First-principles data

According to PBE+D3(BJ), ordered IrSe1.5Te0.5 (P3m1) has an electronic DOS in a window of about ±0.2 eV centered on the Fermi energy of 0.719 states/eV per atom.
According to DFT-r2SCAN, Nd2VCrO6 (P4/mmm) (8 GPa) has an electronic DOS in a window of about ±0.2 eV centered on the Fermi energy of 0.622 states/eV per atom, a spin polarization near the Fermi level of 100 % and a largest local spin magnetic moment μ_spin of 2.923 Bohr magnetons.